DFT results

zinc-blende cadmium(II) telluride, sodium–sodium defect pair (Na_Cd–Na_Cd) by DFT (r2SCAN) (remark: a lower state of Na_Cd–Na_Cd(0) may be missing) -> (0/2−) level relative to the valence band maximum 0.36 eV
2H-MoS2 [P63/mmc], C on S's site next to Cl on S's site by DFT (r2SCAN) -> binding energy Eb for (C_S-Cl_S)^{+} formed from C_S^{0} + Cl_S^{+} (> 0 is attractive) 0.22 eV, binding energy Eb for (C_S-Cl_S)^{0} formed from C_S^{-} + Cl_S^{+} (> 0 is attractive) 0.66 eV, binding energy Eb for (C_S-Cl_S)^{-} formed from C_S^{-} + Cl_S^{0} (> 0 is attractive) 0.91 eV
diamond-cubic germanium, indium–vacancy defect pair (In_Ge–V_Ge) by hybrid DFT (HSE06) -> acceptor ionization energy (0/−) 0.13 eV, (0/−) level's depth below the conduction band minimum 0.61 eV, (−/2−) level relative to the valence band maximum 0.37 eV, (−/2−) level's depth below the conduction band minimum 0.38 eV, (2−/3−) level relative to the valence band maximum 0.58 eV, (2−/3−) level's depth below the conduction band minimum 0.17 eV
ZnSn(As0.896P0.104)2 [#122], randomly mixed alloy by hybrid DFT (HSE06) -> calculated band gap 0.86 eV